First-principles data

Hf–O bond cleavage in Hf(OH)₃-OHf(OH)₃ (a cluster model of HfO₂) by H₃PO₄ in aqueous solution (with 3 extra explicit water molecules and 1 M etchant, route where the new group first attaches to the metal) was studied in LC-ωPBE-D3(BJ)/SMD//B3LYP-D4 (remark: this method missed its lab check; includes the metal's uptake of water; the metal may hold too few waters; forms with a further bridge, which can be much lower, were left out), where its G(reactant complex) − G(separated reactants) at 25 °C equals -101.1 kJ mol⁻¹, its first transition-state free energy referenced to the reactants at infinite separation (hafnium–oxygen bond formation, 25 °C) equals -67.5 kJ mol⁻¹, its ΔG(separated reactants → intermediate) at 25 °C, with the bond still intact and a new ligand other than water on the metal equals -126.6 kJ mol⁻¹, its ΔG of TS2 vs. separated reactants (Hf–O cleavage, 25 °C) equals -80.1 kJ mol⁻¹ and its Gibbs free energy change from the separated reactants to the product complex at 25 °C equals -82.4 kJ mol⁻¹.

A vacancy of Se in 2H-WSe2 in P63/mmc (2H polytype, at the measured lattice, charge 0, atom: W with 5 Se at 2.49 to 2.53 Å, 2.5 Å from the defect) was studied in PBEsol ΔSCF on r2SCAN geometries (remark: such values missed their lab check, which had only other elements), where its ΔE_B(W 4f) relative to the perfect crystal equals -0.01 eV.

Within r2SCAN+rVV10, a cluster of 6 Al atoms on α-cristobalite SiO₂(101) with 4.9 surface F per nm² (most stable three-dimensional or standing geometry) is found to have a shortest Al-Al distance in the cluster of 2.55 Å, a shortest adsorbate–F(surface) distance of 3.47 Å, a sum of the Bader charges of the cluster atoms of 0.11 e, a total Hirshfeld spin moment of the cluster of 0.0 Bohr magnetons and an E_adh (vs. isolated cluster at its as-adsorbed geometry, positive if bound) of 0.37 eV.

Within TASK, oxygen vacancy (V_O) close to the interface between amorphous HfO₂ and amorphous InGa₃Zn₂O₈ (5.0 Å deep in the a-InGa₃Zn₂O₈ layer measured from interface 2, bonded to 2 Ga and 1 In) (remark: one site in one model; a metastable level in HSE06; includes a wider rearrangement of the stack; the same calculation in HSE06 missed its lab check) is found to have a thermodynamic transition level ε(+1/0) relative to the valence band maximum of amorphous InGa₃Zn₂O₈ of 1.17 eV.

Within r2SCAN with semicore states, an O atom (bonded to 1 In, 1 Ga and 1 Zn at 1.82 to 2.04 Å) in amorphous InGaZnO₄ quenched at 270 K/ps (pristine, quenched model 3) (remark: such values missed their lab check; a learned potential made the glass) is found to have a ¹⁷O quadrupole coupling constant (C_Q) of 5.83 MHz.

the CH₃CH₂CH₂CH₃* → CH₃CH₂CH₂CH₂* + H* step on ruthenium/silicon-terminated CsCl-type RuSi(110) was studied in rev-vdW-DF2 (remark: this method missed its lab check), where its energy barrier for the surface reaction from the adsorbed initial state equals 1.03 eV and its transition-state energy relative to the gas-phase reactant equals 0.57 eV.

A defect pair of Si at the Hf position and an O vacancy in monoclinic HfO₂ (global-minimum configuration found for each charge state) was studied in DD-r2SCAN (remark: not checked against measurements), where its minimum eigenvalue of the elastic dipole tensor P(q = +2), electron chemical potential at the VBM (positive for a defect that expands the host) equals -17.2 eV, its middle eigenvalue of the elastic dipole tensor, charge state +2, E_F at the valence band maximum (positive for lattice expansion) equals -6.8 eV and its largest principal elastic dipole component, q = +2, Fermi level referenced to and set at the VBM (positive sign for lattice dilation) equals 10.9 eV.

Ca at the Si position in zincblende Ge₀.₅Si₀.₅ (ordered cell, q = 0, Ca relaxed off-site, n_def = 1e20 cm⁻³) was studied in r2SCAN + T-matrix and Boltzmann transport (remark: this method missed its lab check; rough, as its electronic state depends on the k-points; the real, disordered material conducts heat much less well; rough, as an atom is too loosely held to be harmonic; sensitive to a small gap between the defect's levels), where its mode-averaged phonon-defect scattering rate at ν = 0.5 THz equals 0.098 ns⁻¹, its mode-averaged phonon-defect scattering rate at ν = 1 THz equals 10 ns⁻¹, its mode-averaged phonon-defect scattering rate at ν = 1.5 THz equals 16 ns⁻¹, its mode-averaged phonon-defect scattering rate at ν = 2 THz equals 120 ns⁻¹, its mode-averaged phonon-defect scattering rate at ν = 3 THz equals 140 ns⁻¹ and its mode-averaged phonon-defect scattering rate at ν = 4 THz equals 120 ns⁻¹.

Pca21-phase ZrO₂ with V on 12.5% and vacancies on 3.12% of the cation sites, the vacancies compensating the dopant charge (zero pressure, one Zr₂₇V₄O₆₄ SQS) was studied in GGA-PBEsol (remark: not checked against measurements; uncertain, as one strain is very soft), where its Hill-averaged bulk modulus equals 164 GPa and its G_H equals 72 GPa.

the reaction CH2CCH2* → CH2CCH* + H* on Cu(111) was studied in r2SCAN+rVV10//rev-vdW-DF2 (remark: not checked against measurements), where its energy of reaction with all species adsorbed separately equals -0.02 eV.

Within PBEsol on r2SCAN+rVV10 geometries, a shorted capacitor of wurtzite Al0.67Sc0.33N (0001) between Pt(111) electrodes (8 cation planes thick, ordered alloy with zigzag chains of the rarer cation, fcc Pt strained to fit the film, abrupt single-domain model, with 1/3 N removed for each outermost cation at its top interface, polarized toward the top interface) (remark: not checked against measurements; includes any change in the interface's reconstruction) is found to have an energy change from the stoichiometric interface (relative to N2 at 0 K, uncorrected) of 1.93 eV per N removed.

Within HSE, Sb at the Ti position in tetragonal perovskite BaTiO₃ (remark: the perfect host is probably unstable at 0 K; a charge may not be stable; this method missed its lab check) is found to have a lowest stable charge state of -1 e.